Computed values

* YNbO4 (P2/c), neutral Y vacancy, 24-atom cell: DFT (PBEsol) mean outward shift of the defect site's first shell of neighbours 0.166 Å, largest shift of a host atom 0.322 Å
* GeIn3SbSe7 (P3m1), neutral Se vacancy (site 4 of 7), 36-atom cell: rVV10 mean outward shift of the defect site's first shell of neighbours 0.241 Å, largest shift of a host atom 0.244 Å
* chalcopyrite CGSe, neutral Ga monovacancy (VGa), 32-atom cell: DFT (PBEsol) mean outward shift of the defect site's first shell of neighbours -0.169 Å, largest shift of a host atom 0.173 Å
* trigonal SnPt2Se6 (P-3m1), neutral Se monovacancy (VSe) (site 1 of 3), 36-atom cell: r2SCAN+D3(BJ) mean outward shift of the defect site's first shell of neighbours 0.053 Å, largest shift of a host atom 0.086 Å
* cubic Sc2ZnS4 (Fd-3m), neutral S monovacancy (VS), 28-atom cell: DFT (PBE) mean outward shift of the defect site's first shell of neighbours -0.234 Å, largest shift of a host atom 1.272 Å
* tetragonal ordered SrPd2AsSb0.5P0.5 (P4mm), neutral Sr monovacancy (VSr) (17-fold site), 30-atom cell: DFT (PBE) mean outward shift of the defect site's first shell of neighbours -0.006 Å, largest shift of a host atom 0.097 Å
* cubic TaCoW2 (F-43m), neutral W monovacancy (VW) (next to 4 Co and 4 W), 32-atom cell: r2SCAN meta-GGA (remark: not the ground state) mean outward shift of the defect site's first shell of neighbours 0.030 Å, largest shift of a host atom 0.049 Å
* dhcp Al (P63/mmc), neutral Al vacancy (site 2 of 2), 48-atom cell: DFT (PBEsol) mean outward shift of the defect site's first shell of neighbours -0.050 Å, largest shift of a host atom 0.060 Å
* monoclinic ordered Sn0.125Ge0.875S0.125Se0.875 (Pm), neutral Se monovacancy (VSe) (site 4 of 7), 32-atom cell: r2SCAN+rVV10 mean outward shift of the defect site's first shell of neighbours 0.133 Å, largest shift of a host atom 0.932 Å
* monoclinic In3P2Sb (P2), neutral P monovacancy (VP) (site 2 of 3), 24-atom cell: r2SCAN meta-GGA mean outward shift of the defect site's first shell of neighbours -0.229 Å, largest shift of a host atom 0.518 Å
* ThTiB4 (Cmmm), neutral Th vacancy, 24-atom cell: r2SCAN meta-GGA mean outward shift of the defect site's first shell of neighbours 0.007 Å, largest shift of a host atom 0.166 Å
* rhombohedral ordered Mg0.5Zn0.5O (R-3m), neutral Zn monovacancy (VZn), 52-atom cell: DFT (PBEsol) mean outward shift of the defect site's first shell of neighbours 0.129 Å, largest shift of a host atom 0.130 Å
* tetragonal LaCu2Ge2 (I4/mmm), neutral La-on-Cu antisite (LaCu), 25-atom cell: r2SCAN meta-GGA mean outward shift of the defect site's first shell of neighbours 0.311 Å, largest shift of a host atom 0.316 Å
* rhombohedral ordered Ge0.7Si0.3 (R3m), neutral Ge monovacancy (VGe) (site 5 of 7), 30-atom cell: DFT (PBE) mean outward shift of the defect site's first shell of neighbours -0.366 Å, largest shift of a host atom 0.438 Å
* orthorhombic TaTi3Si4 (Pmmm), neutral Ti monovacancy (VTi) (site 1 of 3), 32-atom cell: DFT (PBEsol) mean outward shift of the defect site's first shell of neighbours -0.071 Å, largest shift of a host atom 0.119 Å
* rhombohedral TiVCN (R3m), neutral C monovacancy (v(C)), 28-atom cell: DFT (PBE) mean outward shift of the defect site's first shell of neighbours 0.146 Å, largest shift of a host atom 0.168 Å
* CdI2-type magnesium diiodide, neutral Mg monovacancy (VMg), 27-atom cell: PBE+D3(BJ) mean outward shift of the defect site's first shell of neighbours 0.040 Å, largest shift of a host atom 0.042 Å
* tetragonal MgCuO2 (I4_1/amd), neutral Mg monovacancy (VMg), 32-atom cell: DFT-LDA mean outward shift of the defect site's first shell of neighbours 0.176 Å, largest shift of a host atom 0.420 Å
* tetragonal PtInAl (I-4m2), neutral Al monovacancy (VAl), under +3.6% of biaxial strain in the (001) plane, 24-atom cell: DFT (PBEsol) mean outward shift of the defect site's first shell of neighbours -0.006 Å, largest shift of a host atom 0.153 Å
* tetragonal ordered Ga0.5Al0.5P (P-4m2), neutral Ga-on-P antisite (GaP), 32-atom cell: DFT (PBEsol) mean outward shift of the defect site's first shell of neighbours 0.080 Å, largest shift of a host atom 0.121 Å
* hexagonal ordered Sn0.25Ge0.75 (P6_3mc), neutral Sn monovacancy (VSn), 32-atom cell: DFT (PBEsol) mean outward shift of the defect site's first shell of neighbours -0.527 Å, largest shift of a host atom 0.579 Å
* tetragonal SiC (carborundum) (I-4m2), neutral Si monovacancy (VSi), under +1% of biaxial strain in the (001) plane, 32-atom cell: DFT (PBE) mean outward shift of the defect site's first shell of neighbours 0.194 Å, largest shift of a host atom 0.194 Å
* trigonal ordered AlP0.5As0.5 (P3m1), neutral As monovacancy (VAs), 36-atom cell: DFT (PBEsol) mean outward shift of the defect site's first shell of neighbours -0.165 Å, largest shift of a host atom 0.480 Å
* cubic Laves phase ZrV2, neutral vanadium-on-Zr antisite, 24-atom cell: r2SCAN meta-GGA mean outward shift of the defect site's first shell of neighbours -0.087 Å, largest shift of a host atom 0.115 Å
* hexagonal MoTaTe4 (P-6m2), neutral Te monovacancy (VTe) (next to 3 Mo), 24-atom cell: rev-vdW-DF2 mean outward shift of the defect site's first shell of neighbours -0.052 Å, largest shift of a host atom 0.088 Å
* monoclinic In3PAsSb (Pm), neutral In-on-As antisite (InAs) (site 1 of 2), 24-atom cell: DFT (PBE) mean outward shift of the defect site's first shell of neighbours 0.116 Å, largest shift of a host atom 0.285 Å
* orthorhombic ordered In0.5Ga0.5As0.5P0.5 (Pmm2), neutral Ga monovacancy (VGa) (site 2 of 3), 24-atom cell: DFT (PBEsol) mean outward shift of the defect site's first shell of neighbours -0.176 Å, largest shift of a host atom 0.241 Å
* hexagonal ordered Ba0.75Sr0.25 (P6_3/mmc), neutral Ba monovacancy (VBa), 24-atom cell: DFT (PBEsol) mean outward shift of the defect site's first shell of neighbours -0.021 Å, largest shift of a host atom 0.086 Å
* zincblende copper monoiodide, neutral I monovacancy (VI), 32-atom cell: DFT (PBE) mean outward shift of the defect site's first shell of neighbours 2.389 Å, largest shift of a host atom 2.389 Å
* cubic MgCuSn (F-43m), neutral Mg monovacancy (VMg), 24-atom cell: r2SCAN meta-GGA mean outward shift of the defect site's first shell of neighbours -0.007 Å, largest shift of a host atom 0.037 Å
* hexagonal InGa2N3 (P6_3mc), neutral N monovacancy (VN) (next to 3 Ga and 1 In), 36-atom cell: DFT (PBE) mean outward shift of the defect site's first shell of neighbours -0.029 Å, largest shift of a host atom 0.288 Å
* trigonal GeSc4Te7 (P-3m1), neutral Te monovacancy (VTe) (site 3 of 4), 36-atom cell: DFT (PBE) mean outward shift of the defect site's first shell of neighbours 0.250 Å, largest shift of a host atom 0.252 Å